First-principles data

r²SCAN gives neutral V<sub>Pd</sub> (site 2 of 2) in tetragonal Ti<sub>5</sub>Pd<sub>3</sub> (P4/mmm, tetragonal) (32-atom cell) an electronic density of states near the Fermi level (within about 0.4 eV) of 0.904 states/eV per atom.
r²SCAN gives S<sub>Te</sub> (site 1 of 2) in rhombohedral Y<sub>8</sub>GeAs<sub>3</sub>Te<sub>4</sub> (R-3m, rhombohedral) (1 in 8) an electronic density of states near the Fermi level (within about 0.4 eV) of 0.317 states/eV per atom.
rev-vdW-DF2 predicts that trigonal NbW<sub>3</sub>S<sub>5</sub>Se<sub>3</sub> (P3m1, trigonal) has an electronic density of states near the Fermi level (within about 0.4 eV) of 0.214 states/eV per atom.
GGA-PBEsol predicts that Ni<sub>Cu</sub> in rhombohedral Ag<sub>2</sub>CuAl<sub>2</sub> (R3m, rhombohedral) (1 in 7) has an electronic density of states near the Fermi level (within about 0.4 eV) of 0.314 states/eV per atom.
r2SCAN+D3(BJ)-ATM gives Ge<sub>Ga</sub> (5-fold site) in orthorhombic SrAu<sub>2</sub>Ga<sub>2</sub> (Cmme, orthorhombic) (1 in 12) an electronic density of states near the Fermi level (within about 0.4 eV) of 0.392 states/eV per atom.
r²SCAN predicts that neutral V<sub>Ni</sub> (site 2 of 3) in orthorhombic PtNi<sub>6</sub>AgAl<sub>8</sub> (Cmmm, orthorhombic) (32-atom cell) has an electronic density of states near the Fermi level (within about 0.4 eV) of 0.342 states/eV per atom.
GGA-PBEsol gives Al<sub>Ga</sub> in monoclinic Ti<sub>3</sub>Zn<sub>2</sub>Ga (C2/m, monoclinic) (1 in 6) an electronic density of states near the Fermi level (within about 0.4 eV) of 0.895 states/eV per atom.
GGA-PBEsol gives orthorhombic Lu<sub>6</sub>PS<sub>4</sub> (Cmcm, orthorhombic) an electronic density of states near the Fermi level (within about 0.4 eV) of 0.508 states/eV per atom.
HSE predicts that S<sub>Se</sub> (site 1 of 2) in triclinic La<sub>6</sub>SnP<sub>2</sub>Se<sub>3</sub> (P-1, triclinic) (1 in 9) has an electronic density of states near the Fermi level (within about 0.4 eV) of 0.297 states/eV per atom.
HSE gives Zn<sub>Cu</sub> in rhombohedral Cu<sub>2</sub>Cr<sub>3</sub>SbS<sub>8</sub> (R-3m, rhombohedral) (1 in 4) an electronic density of states near the Fermi level (within about 0.4 eV) of 0.043 states/eV per atom, a spin polarization P close to the Fermi level of -72.65 %, a net spin magnetic moment per cell of 17 μB and a largest single-site spin moment (m<sub>max</sub>) of 2.871 μB.
rev-vdW-DF2 gives monoclinic Hf<sub>2</sub>ZrTiSe<sub>8</sub> (C2/m, monoclinic) an electronic density of states near the Fermi level (within about 0.4 eV) of 0.197 states/eV per atom and a mixing enthalpy with respect to R-3m Hf<sub>3</sub>TiSe<sub>8</sub> and R-3m Zr<sub>3</sub>TiSe<sub>8</sub> of 0.311 meV atom⁻¹.
vdW-DF3-opt1 predicts that trigonal RuRh<sub>7</sub>Pt<sub>4</sub> (P-3m1, trigonal) has an electronic density of states near the Fermi level (within about 0.4 eV) of 1.455 states/eV per atom.
rVV10 predicts that Al substituting for Si (site 1 of 2) in Ca3Ni4Si4N3 (I4/mmm) (25% Al) has an electronic density of states near the Fermi level (within about 0.4 eV) of 0.282 states/eV per atom.
SCAN+rVV10 gives rhombohedral Ga<sub>4</sub>PAsSb<sub>2</sub> (R3m, rhombohedral) an electronic density of states near the Fermi level (within about 0.4 eV) of 0.044 states/eV per atom.
GGA-PBEsol gives neutral Ag<sub>Cu</sub> in cubic TiAgCu<sub>4</sub> (F-43m, cubic) (24-atom cell) an electronic density of states near the Fermi level (within about 0.4 eV) of 0.598 states/eV per atom.
HSE predicts that S<sub>N</sub> in rhombohedral YTaN<sub>2</sub> (R-3m, rhombohedral) (1 in 14) has an electronic density of states near the Fermi level (within about 0.4 eV) of 0.256 states/eV per atom.
HSE12s gives As<sub>Pt</sub> in Cr3Si-type Mo<sub>3</sub>Pt (25% As) an electronic density of states near the Fermi level (within about 0.4 eV) of 0.645 states/eV per atom.
vdW-DF3-opt1 gives tetragonal V<sub>5</sub>Al<sub>4</sub> (I4/mmm, tetragonal) an electronic density of states near the Fermi level (within about 0.4 eV) of 0.696 states/eV per atom.
vdW-DF-cx gives Si<sub>Al</sub> in MnCu<sub>2</sub>Al Heusler alloy (25% Si) (remark: doubtful: the k-mesh, or the interpolation on it, may be too coarse) an electronic density of states near the Fermi level (within about 0.4 eV) of 0.373 states/eV per atom and a spin polarization P close to the Fermi level of -19.16 %.
HSE gives neutral V<sub>S</sub> in trigonal Zr<sub>6</sub>MnS<sub>2</sub> (P31m, trigonal) (27-atom cell) an electronic density of states near the Fermi level (within about 0.4 eV) of 0.568 states/eV per atom, a spin polarization P close to the Fermi level of 5.02 % and a largest single-site spin moment (m<sub>max</sub>) of 3.030 μB.
OFR2 predicts that neutral Cu<sub>In</sub> in trigonal Y<sub>3</sub>Cu<sub>2</sub>In<sub>3</sub> (P31m, trigonal) (24-atom cell) has an electronic density of states near the Fermi level (within about 0.4 eV) of 0.654 states/eV per atom.
r2SCAN+rVV10 predicts that HfTiIr2Co2Zn2 (P-4m2) has an electronic density of states near the Fermi level (within about 0.4 eV) of 0.300 states/eV per atom.
HSE predicts that neutral V<sub>Ge</sub> in tetragonal CaCoNiGe<sub>2</sub> (I-4m2, tetragonal) (25-atom cell) has an electronic density of states near the Fermi level (within about 0.4 eV) of 0.355 states/eV per atom, a spin polarization P close to the Fermi level of 4.34 %, a net spin magnetic moment per cell of 7.811 μB and a largest single-site spin moment (m<sub>max</sub>) of 1.906 μB.
rev-vdW-DF2 predicts that a neutral Ir-on-Al antisite (4-fold site) in IrAl6Si2 (P31m) (27-atom cell) has an electronic density of states near the Fermi level (within about 0.4 eV) of 0.306 states/eV per atom.